baddeleyite-type hafnia, W_Hf-v_O pair, charge +2, spin 1, on the O site with 3 Hf at a mean 2.08 Å, about C1 symmetry, nucleus: W with 6 O at 1.93 to 2.23 Å, part of the defect and with the most spin; hybrid DFT (HSE06) (remark: transition-metal guests' couplings missed their lab check; the orbital term is left out, and may be large; the isotropic part lacks core polarization; in a test radical the isotropic part was over 25% off the all-electron value); ¹⁸³W anisotropic HFCC (A∥ − A_iso)/2: 13.6 MHz